Task: estimate the BEEF-vdW result for PtS (space group P42/mmc).
Answer: computed electronic band gap 0.30 eV
As measured, it has an optical gap of 0.8 eV (298 K).

Q: What does HSEsol give for chalcopyrite CuGaSe2 (space group I-42d) (+1.5% biaxial strain in the (110) plane)?
A: The computed electronic band gap is 1.34 eV.
As measured, unstrained CuGaSe2 (chalcopyrite, I-42d) has a band gap of 1.68 eV.

Task: estimate the r²SCAN result for wurtzite zinc sulfide (space group P6₃mc, no. 186) (ε_[112̄0] = -0.8%, uniaxial).
Answer: computed electronic band gap 2.77 eV
When unstrained ZnS (2H, P63mc) is measured, the band gap is 3.91 eV (2 K, gap at Gamma).

Task: estimate the rev-vdW-DF2 result for orthorhombic WNi₂ (space group Immm, no. 71).
Answer: computed electronic band gap 0.00 eV

Q: What does SOGGA11-X give for zinc-blende CdS (space group F-43m)?
A: The computed electronic band gap is 3.88 eV.
In experiments on it, the band gap is 2.4 eV (sphalerite).

Q: What does TM give for hexagonal RuSi₂Al₆ (space group P6̄2m, no. 189)?
A: The computed electronic band gap is 0.00 eV.

Task: estimate the GW (G0W0 from HSE06) result for rhombohedral AlBiSbInO₆ (space group R3, no. 146) (P = 2 GPa).
Answer: computed electronic band gap 4.59 eV

Q: What does HISS give for monoclinic PtAuBi₃ (space group P2₁/m, no. 11) (with the lattice vectors of NiAuBi₃)?
A: The computed electronic band gap is 0.00 eV.

Task: estimate the PBEsol+DMFT result for TaNi2 (space group Fd-3m).
Answer: computed electronic band gap 0.00 eV

Q: What does PBEsol+SOC give for tetragonal Y₂ZnIn (space group P4/mmm, no. 123) (+2.4% [001] uniaxial strain, lateral dimensions fixed)?
A: The computed electronic band gap is 0.00 eV.

Q: What does r²SCAN give for tetragonal YCo₂Ge₂ (space group I4/mmm, no. 139) ((001) in-plane biaxial strain of -1.5%)?
A: The computed electronic band gap is 0.00 eV.

Q: What does r²SCANh give for GeSiO4 (space group Cmmm) (+1% biaxial strain in the (001) plane)?
A: The computed electronic band gap is 4.84 eV.

Task: estimate the PBEsol result for orthorhombic HfIrCu (space group Cmcm, no. 63) (biaxially strained by +1.6% in the (010) plane, cell otherwise fixed).
Answer: computed electronic band gap 0.00 eV

Q: What does HISS+SOC give for LiScBr4 (space group P2/m)?
A: The computed electronic band gap is 4.11 eV.

Task: estimate the HSE06 result for trigonal CsAgSnCl₆ (space group P312, no. 149) (+4.5% [112̄0]/[11̄00] shear strain).
Answer: computed electronic band gap 3.31 eV

Q: What does r²SCAN+SOC give for AgAuCuSbTe4 (space group P222) (on the lattice of AgAuCuVTe4)?
A: The computed electronic band gap is 0.00 eV.